Compound  Symmetry  Case  Functional  Remark  Result
diamond cubic elemental silicon  -  W_i, charge state 0, 1×10²⁰ defects per cm³  HSE06 (partly with r2SCAN force constants) + T-matrix and Boltzmann transport  the same calculation in r2SCAN missed its lab check; from a small supercell, whose images affect the defect strongly  average inverse relaxation time for phonon-defect scattering at 1 THz 1.3 ns⁻¹; average inverse relaxation time for phonon-defect scattering at 1.5 THz 8.8 ns⁻¹; average inverse relaxation time for phonon-defect scattering at 2 THz 42 ns⁻¹; average inverse relaxation time for phonon-defect scattering at 3 THz 300 ns⁻¹; average inverse relaxation time for phonon-defect scattering at 4 THz 240 ns⁻¹; average inverse relaxation time for phonon-defect scattering at 6 THz 210 ns⁻¹
4H-carborundum  -  Sn_Si, 4H, hex. Si lattice site, uncharged, 1E+20 defects/cc  PBEsol (partly with r2SCAN force constants) + T-matrix and Boltzmann transport  the same calculation in r2SCAN missed its lab check; from a small supercell, whose images affect the defect strongly  average inverse relaxation time for phonon-defect scattering at 2 THz 1.4 ns⁻¹; average inverse relaxation time for phonon-defect scattering at 3 THz 15 ns⁻¹; average inverse relaxation time for phonon-defect scattering at 4 THz 230 ns⁻¹; average inverse relaxation time for phonon-defect scattering at 6 THz 130 ns⁻¹; average inverse relaxation time for phonon-defect scattering at 8 THz 69 ns⁻¹; average inverse relaxation time for phonon-defect scattering at 12 THz 63 ns⁻¹
cubic indium monoarsenide  No. 216  Se_As, +1 charge state, 1 × 10²⁰ defects per cm³, excluding phonon scattering by free carriers  r2SCAN + T-matrix and Boltzmann transport  this method missed its lab check on dopants that give free carriers; the defect's scattering is probably a little low; the host's gap nearly or wholly closes in this functional  average inverse relaxation time for phonon-defect scattering at 0.5 THz 0.0073 ns⁻¹; average inverse relaxation time for phonon-defect scattering at 1 THz 0.48 ns⁻¹; average inverse relaxation time for phonon-defect scattering at 1.5 THz 8.0 ns⁻¹; average inverse relaxation time for phonon-defect scattering at 2 THz 5.1 ns⁻¹
diamond (carbon)  -  Al_C, defect conc. 1E20/cm3, q = +1, 2 unpaired e⁻, excl. free-carrier scattering  HSE06 (partly with r2SCAN force constants) + T-matrix and Boltzmann transport  the same calculation in r2SCAN missed its lab check on dopants that give free carriers; leaves out scattering by the defect's spin or reorientation; rough, as its spin state depends on the k-points  average inverse relaxation time for phonon-defect scattering at 4 THz 0.61 ns⁻¹; average inverse relaxation time for phonon-defect scattering at 6 THz 3.8 ns⁻¹; average inverse relaxation time for phonon-defect scattering at 8 THz 23 ns⁻¹; average inverse relaxation time for phonon-defect scattering at 12 THz 250 ns⁻¹; average inverse relaxation time for phonon-defect scattering at 16 THz 160 ns⁻¹; average inverse relaxation time for phonon-defect scattering at 24 THz 120 ns⁻¹
zinc-blende GeSi  -  Pb_Si, ordered cell, neutral defect density 1e20 cm⁻³  r2SCAN + T-matrix and Boltzmann transport  this method missed its lab check; the real, disordered material conducts heat much less well  average inverse relaxation time for phonon-defect scattering at 0.5 THz 0.072 ns⁻¹; average inverse relaxation time for phonon-defect scattering at 1 THz 2.2 ns⁻¹; average inverse relaxation time for phonon-defect scattering at 1.5 THz 110 ns⁻¹; average inverse relaxation time for phonon-defect scattering at 2 THz 100 ns⁻¹; average inverse relaxation time for phonon-defect scattering at 3 THz 53 ns⁻¹; average inverse relaxation time for phonon-defect scattering at 4 THz 54 ns⁻¹
BN  F-43m  Co on B's site, charge -1, 3 unpaired electrons, no free-carrier scattering, 1e20 defects/cm³  HSE06 (partly with r2SCAN force constants) + T-matrix and Boltzmann transport  the same calculation in r2SCAN missed its lab check on dopants that give free carriers; the defect's scattering is probably a little low; leaves out scattering by the defect's spin or reorientation  average inverse relaxation time for phonon-defect scattering at 3 THz 0.57 ns⁻¹; average inverse relaxation time for phonon-defect scattering at 4 THz 2.6 ns⁻¹; average inverse relaxation time for phonon-defect scattering at 6 THz 72 ns⁻¹; average inverse relaxation time for phonon-defect scattering at 8 THz 420 ns⁻¹; average inverse relaxation time for phonon-defect scattering at 12 THz 76 ns⁻¹; average inverse relaxation time for phonon-defect scattering at 16 THz 110 ns⁻¹
zinc-blende GaP  F-43m  Sn on P's site, charge -1, no free-carrier scattering, 1e20 defects/cm³  r2SCAN + T-matrix and Boltzmann transport  this method missed its lab check on dopants that give free carriers; the defect's scattering is probably a little low  average inverse relaxation time for phonon-defect scattering at 0.5 THz 0.019 ns⁻¹; average inverse relaxation time for phonon-defect scattering at 1 THz 0.41 ns⁻¹; average inverse relaxation time for phonon-defect scattering at 1.5 THz 4.3 ns⁻¹; average inverse relaxation time for phonon-defect scattering at 2 THz 79 ns⁻¹; average inverse relaxation time for phonon-defect scattering at 3 THz 77 ns⁻¹
wurtzite aluminium nitride  No. 186  H_i, +1 charge state, 1 × 10²⁰ defects per cm³, excluding phonon scattering by free carriers  r2SCAN + T-matrix and Boltzmann transport  this method missed its lab check on dopants that give free carriers; the defect's scattering is probably a little low; rough, as an atom is too loosely held to be harmonic  average inverse relaxation time for phonon-defect scattering at 2 THz 7.0 ns⁻¹; average inverse relaxation time for phonon-defect scattering at 3 THz 170 ns⁻¹; average inverse relaxation time for phonon-defect scattering at 4 THz 310 ns⁻¹; average inverse relaxation time for phonon-defect scattering at 6 THz 67 ns⁻¹; average inverse relaxation time for phonon-defect scattering at 8 THz 100 ns⁻¹; average inverse relaxation time for phonon-defect scattering at 12 THz 150 ns⁻¹
α-gallium sesquioxide  No. 167  H_O, +1 charge state, 1 × 10²⁰ defects per cm³, excluding phonon scattering by free carriers  HSE06 (partly with r2SCAN force constants) + T-matrix and Boltzmann transport  the same calculation in r2SCAN missed its lab check on dopants that give free carriers; the defect's scattering is probably a little low  average inverse relaxation time for phonon-defect scattering at 1.5 THz 0.88 ns⁻¹; average inverse relaxation time for phonon-defect scattering at 2 THz 3.3 ns⁻¹; average inverse relaxation time for phonon-defect scattering at 3 THz 39 ns⁻¹; average inverse relaxation time for phonon-defect scattering at 4 THz 47 ns⁻¹; average inverse relaxation time for phonon-defect scattering at 6 THz 44 ns⁻¹; average inverse relaxation time for phonon-defect scattering at 8 THz 60 ns⁻¹
IGZO  No. 160  Sb_In, ordered structure, +2 charge state, defect concentration 1×10²⁰ cm⁻³, electron-phonon scattering neglected  HSE06 (partly with r2SCAN force constants) + T-matrix and Boltzmann transport  the same calculation in r2SCAN missed its lab check on dopants that give free carriers; the defect's scattering is probably a little low; the real, disordered material conducts heat much less well  average inverse relaxation time for phonon-defect scattering at 0.5 THz 0.011 ns⁻¹; average inverse relaxation time for phonon-defect scattering at 1 THz 0.15 ns⁻¹; average inverse relaxation time for phonon-defect scattering at 1.5 THz 0.68 ns⁻¹; average inverse relaxation time for phonon-defect scattering at 2 THz 2.5 ns⁻¹; average inverse relaxation time for phonon-defect scattering at 3 THz 55 ns⁻¹; average inverse relaxation time for phonon-defect scattering at 4 THz 74 ns⁻¹
zinc-blende aluminium arsenide  No. 216  S_As, +1 charge state, 1 × 10²⁰ defects per cm³, excluding phonon scattering by free carriers  r2SCAN + T-matrix and Boltzmann transport  this method missed its lab check on dopants that give free carriers; the defect's scattering is probably a little low  average inverse relaxation time for phonon-defect scattering at 0.5 THz 0.0054 ns⁻¹; average inverse relaxation time for phonon-defect scattering at 1 THz 0.091 ns⁻¹; average inverse relaxation time for phonon-defect scattering at 1.5 THz 0.51 ns⁻¹; average inverse relaxation time for phonon-defect scattering at 2 THz 2.1 ns⁻¹; average inverse relaxation time for phonon-defect scattering at 3 THz 22 ns⁻¹; average inverse relaxation time for phonon-defect scattering at 4 THz 50 ns⁻¹
zinc-blende BP  F-43m  Mo on B's site, charge -1, no free-carrier scattering, 1e20 defects/cm³  HSE06 (partly with r2SCAN force constants) + T-matrix and Boltzmann transport  the same calculation in r2SCAN missed its lab check on dopants that give free carriers; from a small supercell, whose images affect the defect strongly  average inverse relaxation time for phonon-defect scattering at 1.5 THz 0.43 ns⁻¹; average inverse relaxation time for phonon-defect scattering at 2 THz 1.7 ns⁻¹; average inverse relaxation time for phonon-defect scattering at 3 THz 26 ns⁻¹; average inverse relaxation time for phonon-defect scattering at 4 THz 650 ns⁻¹; average inverse relaxation time for phonon-defect scattering at 6 THz 87 ns⁻¹; average inverse relaxation time for phonon-defect scattering at 8 THz 160 ns⁻¹